First-principles data

## H3PO4-promoted aqueous-phase hydrolysis of the Si-Ge linkage in the Si(GeH3)(OH)2-GeH3 cluster representing SiGe, 3 further explicit waters, etchant at 1 mol/L, associative path
PBE0-D3(BJ)/SMD//B3LYP-D4 results
remark: this method missed its lab check
Gibbs free energy of the reactant complex relative to the separated reactants at 25 °C: 14.8 kJ mol⁻¹
ΔG‡(TS1) vs. separated reactants (Si–O formation, 25 °C): 68.5 kJ mol⁻¹
free energy of intermediate 1 (adduct) at 25 °C with respect to the separated reactants: 64.7 kJ mol⁻¹
G(TS2) − G(separated reactants) for Si–Ge bond breaking with H transfer at 25 °C: 79.9 kJ mol⁻¹
ΔG of the second intermediate vs. separated reactants (bond broken, new group bound to the center, 25 °C): 60.8 kJ mol⁻¹
ΔG‡ of TS3 (step with 2 H transfers) with respect to the separated reactants at 25 °C: 64.6 kJ mol⁻¹

## breaking of the Ge-Si bond in a cluster model of SiGe, GeH3-SiH3, on reaction with HF in the aqueous phase, 3 further explicit waters, etchant at 1 mol/L, direct path with no adduct
DLPNO-CCSD(T)/CBS//B3LYP-D4 plus ωB97M-V/SMD solvation results
remark: this method missed its lab check
Gibbs free energy of the reactant complex relative to the separated reactants at 25 °C: 28.4 kJ mol⁻¹
ΔG_TS vs. isolated reactants (Ge–F formation + Ge–Si scission + H transfer, T = 25 °C): 186.8 kJ mol⁻¹
G_rel of the product complex (25 °C, reference: infinitely separated reactants): 24.2 kJ mol⁻¹